Calculated properties

| crystal | case | method | remark | isotropic hyperfine parameter a for ¹⁹⁷Au [MHz] | dipolar part T of the ¹⁹⁷Au hyperfine coupling (A∥ = a<sub>iso</sub> + 2T) [MHz] |
|---|---|---|---|---|---|
| Si | lithium at an interstitial site complexed with gold on a lattice site (Li<sub>i</sub>–Au<sub>Si</sub>), charge 0, spin 1, about C3v symmetry, nucleus: Au with 4 Si at 2.36 to 2.45 Å and 1 Li at 2.48 Å, part of the defect and with the most spin | PBEsol on HSE06 geometries | transition-metal guests' couplings missed their lab check; the ground state is unsure; the orbital term is left out, and may be large | -11.5 | -6.62 |